{"formula": "a free-standing (110) film of 3 cation layers cut from tetragonal (P42/nmc) ZrO2", "case": "indexed on a 3.6 × 3.6 × 5.2 Å cell, bare", "xc": "HSE06 on r2SCAN+rVV10 geometries", "remark": "not checked against measurements; the film left that phase as it relaxed, and what it became depends on the search", "surface excess energy per unit area relative to the parent crystal, averaged over both sides [J/m^2]": 1.200, "energy measured from that of the bulk P21/c monoclinic structure [meV per cation]": 755.6, "size of the vacuum-level shift from one face to the other [eV]": 0.01}
{"formula": "polar o-phase (Pca21) HfO₂ (001) film with 2 layers of metal ions and vacuum on both sides", "case": "bare surfaces, in-plane lattice vectors optimized, as-cleaved areas, polar c-axis, faces assigned from the as-cleaved polarization", "xc": "r2SCAN on r2SCAN+rVV10 geometries", "remark": "not checked against measurements; the film left that phase as it relaxed, and what it became depends on the search", "surface excess energy per unit area relative to the parent crystal, averaged over both sides [J/m^2]": 0.840, "energy measured from that of the bulk P21/c monoclinic structure [meV per cation]": 748.7, "E_vac(P+ face) − E_vac(P− face) [eV]": 0.00}